With DFT (r2SCAN), we obtain for a Zn atom (bonded to 4 O; 2.77 Å from the defect) at an O vacancy (charge +2; the missing O was bonded to 2 In and 1 Zn; nearest metals Zn at 2.8 Å, In at 2.9 Å, Zn at 3.2 Å, In at 3.3 Å and Ga at 3.6 Å) in a-InGaZnO$_{4}$ (low density, 5.53 g/cc) (remark: such values missed their lab check; a learned potential made the glass) an electric quadrupole interaction constant C_Q(⁶⁷Zn) of 29.7 MHz and an asymmetry η$_{Q}$ of the quadrupole coupling tensor of 0.05.